With r2SCAN meta-GGA, we obtain for W₂MnCoB₂ (space group Pmn2₁) a volume of 10.4 Å³/atom.